freestanding ZrO$_2$ membrane with (011) faces and 8 cation layers, derived from the monoclinic P21/c polymorph, each surface carrying 4 added H$_2$O per 38 Å² / r²SCAN+rVV10 (remark: not checked against measurements) / energy with respect to the bulk monoclinic (P21/c) phase and isolated H$_2$O at 0 K: -155.5 meV per cation
vacuum-separated Hf$_{0.5}$Zr$_{0.5}$O$_2$ (112) slab containing 8 cation planes and constructed from the tetragonal structure (space group P42/nmc), indices in the a, b, c = 3.6, 3.6, 5.2 Å setting, Hf/Zr alternating plane by plane, after adsorption of 1 H$_2$O per side per 37 Å² cell / r²SCAN+rVV10 (remark: not checked against measurements; it may have no barrier to the lower form; only metastable) / energy with respect to the bulk monoclinic (P21/c) phase and isolated H$_2$O at 0 K: 351.9 meV per cation / excess energy over the most stable geometry identified for the same slab: 11 meV per cation
free-standing (100) slab of nonpolar orthorhombic (Pbcn) HfO$_2$ with 6 cation layers, indexed in a 4.9 × 5.7 × 5.2 Å basis, double-sided H$_2$O adsorption, 2 per side per 30 Å² cell / PBEsol on r²SCAN+rVV10 geometries (remark: not checked against measurements) / energy with respect to the bulk monoclinic (P21/c) phase and isolated H$_2$O at 0 K: 95.3 meV per cation / energy of the uncleaved crystal above the bulk monoclinic phase (space group P21/c): 133.1 meV per cation